Simulation summary

- In-Ga-Zn oxide (amorphous, 1:1:2 metal atomic ratio), O atom (bonded to 1 In and 3 Zn; 3.50 Å from the defect) at an O vacancy holding two H (charge 0; as two H on metals; the missing O was bonded to 2 In and 2 Zn; nearest metals Zn at 1.8 Å, In at 2.2 Å, In at 2.4 Å, Zn at 2.6 Å and Ga at 3.3 Å): HSE06 on r2SCAN geometries (remark: such values missed their lab check; a learned potential made the glass) ¹⁷O C_Q 3.33 MHz
- adsorbate-free Cu (111) facet, Cl atom (bonded to W, and to 2 Cu of the surface; one of 2 alike) of intact adsorbed WCl5, areal coverage of 1.14 per square nanometer: PBEsol ΔSCF on r2SCAN+rVV10 geometries (remark: not checked against measurements; may be in another magnetic state) ΔBE(Cl 2p3/2) vs. Cl bonded to H in HCl(g) (adsorbate-free surface work function Φ added) -4.05 eV
- amorphous SiOₓ with x = 1.75 (modelled as Si40O70), reaction Si-Si + HCl → Si-Cl + H-Si of one molecule with one Si-Si bond, at one 2.34 Å bond picked as typical, with the attacked Si bonded to 3 O and 1 Si, and the leaving Si to 3 O and 1 Si at angles of 102°, 115° and 120° to the bond: rev-vdW-DF2 on r2SCAN+rVV10 geometries (remark: the same calculation in r2SCAN+rVV10 missed its lab check on reaction energies; the glass is a bond-switching model) reaction energy ΔE referenced to the isolated molecule and the bare glass, negative if favorable 0.12 eV
- surface reaction N2O(ad) → N2(ad) + O(ad) on ethylbenzene-modified Ru(0001) (1.3 molecules nm⁻²), 1.59 nm² cell, PhEt: ethylbenzene: r2SCAN+rVV10//rev-vdW-DF2 (remark: the same calculation in rev-vdW-DF2 missed its lab check on clean surfaces' barriers) transition-state energy relative to the adsorbed reactant 0.18 eV, reverse activation barrier from the separately adsorbed products 2.96 eV, saddle-point energy with respect to the gaseous reactant -1.48 eV
- amorphous gallium-zinc oxide (1:1 Ga:Zn), O atom (of those within 4 Å) whose 1s level changes most at an O vacancy (charge +2): r2SCAN with a full core hole (remark: such values missed their lab check; a learned potential made the glass; most sites include a lasting rearrangement of the glass) O K-edge XAS onset energy averaged over 36 sites (at a cross section of 0.25 Mb, broadened by 1 eV, aligned to the experimental ZnO peak) 532.46 eV, 36-site minimum of the O K-shell photoabsorption threshold E_th (0.25 Mb crossing, 1 eV smearing, calibrated to the experimental ZnO peak position) 531.50 eV, photon energy at which the O K-edge absorption cross-section rises to 0.25 Mb (highest of 36 sites, 1 eV broadening, calibrated on the experimental ZnO peak) 533.29 eV, standard deviation (1σ) of the O K-edge absorption onset over 36 sites 0.47 eV, average O K-edge XAS onset for the 12 atoms with 2 Ga and 1 Zn nearest neighbors (σ_abs = 0.25 Mb, 1 eV broadening, calibrated against the measured peak of ZnO) 532.40 eV, average O K-edge XAS onset for the 3 atoms with 2 Ga and 2 Zn nearest neighbors (σ_abs = 0.25 Mb, 1 eV broadening, calibrated against the measured peak of ZnO) 532.65 eV
- reaction Hf(N(CH3)2)3Cp(g) + 1/2 Si2Cl6(g) → HfSi(s) + 4 C2H4(g) + 3 HCN(g) + 1/2 H2(g) + 3 HCl(g): RPBE//rev-vdW-DF2 (remark: this method missed its lab check, putting depositions too far uphill) ΔE_el for the reaction 8.35 eV, reaction Gibbs energy at 200 °C with all gaseous species at partial pressures of 1 bar 0.97 eV, reaction Gibbs energy at 300 °C with all gaseous species at partial pressures of 1 bar -0.38 eV, reaction Gibbs energy at 400 °C with all gaseous species at partial pressures of 1 bar -1.71 eV
- HfSiO4 [I41/amd], Ti on Hf's site, charge +1, spin 1/2, about C1 symmetry, nucleus: O with 1 Si at 1.65 Å and 2 Hf at 2.17 to 2.26 Å, 2.41 Å from the atom with the most spin: HSE06 PAW-sphere p spin population of the atom 0.191 electrons
- rock salt AlN with As on 2.08% of the anion sites, Al48N47As supercell, cell shape and volume relaxed to zero stress: r2SCAN (remark: the same calculation in r2SCAN+rVV10 missed its lab check) E − E_wz 406.9 meV per formula unit
- ligand-dissociation step Rh(acac)(CO)* → Rh(acac)* + CO* over Rh(100), acac: acetylacetonate: rev-vdW-DF2 r(Rh···C) of the scissile bond in the transition structure 2.83 Å, magnitude of the imaginary frequency at the transition state in the rigid-slab approximation 105 cm-1, Q_ads^TS (Bader, net) -0.75 e, ZPE correction to E_a,fwd -0.02 eV
- zinc-blende Si0.5Ge0.5 [F-43m], Au(Si) defect, an ordered alloy, charge 0, spin 1/2, about Cs symmetry, nucleus: Ge with 3 Si at 2.35 to 2.43 Å and 1 Au at 2.47 Å, 3.9 Å from the atom with the most spin: DD-PBE0 on HSE06 geometries (remark: not the lowest state that a search found; the ground state is unsure; sensitive to the k-mesh; rough, as it's sensitive to the k-mesh; the isotropic part lacks core polarization) a_iso(⁷³Ge) 10.9 MHz, ⁷³Ge dipolar hyperfine constant T (A∥ = a_iso + 2T) 2.10 MHz
- amorphous InGaZnO4 surface with OH at an areal density of 6.9 nm⁻², O atom (in C4H11O3Si; bonded to H and Si; accepting an H bond from O, donating an H bond to O) of the adsorbed product of the step O-Si(OEt)3* + H2O → O-Si(OH)(OEt)2* + EtOH (earlier: Si(OEt)4 binds at O-H and loses OEt as EtOH), areal coverage of 0.86 per square nanometer: r2SCAN+rVV10 (remark: one small patch, and a learned potential made the glass; the surface is metastable, as it has a lower form; the product may have lower forms) bond distance R(O–H) 1.00 Å, bond distance R(O–Si) 1.63 Å, r(H···A) as hydrogen-bond acceptor from O–H 1.76 Å, hydrogen-bond distance from the donated H to the O acceptor 1.68 Å, vertical position with respect to the top non-H surface atom prior to adsorption 0.6 Å
- theta-aluminum oxide [C2/m], Hf(Al)-V(O) complex, ground-state structure at each charge state q: r2SCAN (remark: the supercell may bias an open shell's anisotropy; not checked against measurements) dE_f/dε for biaxial strain in the (001) plane, tension positive, q = 0 -156 meV/%, ∂E_form/∂ε for [100] uniaxial loading with free lateral relaxation, tensile strain positive, charge 0 -6 meV/%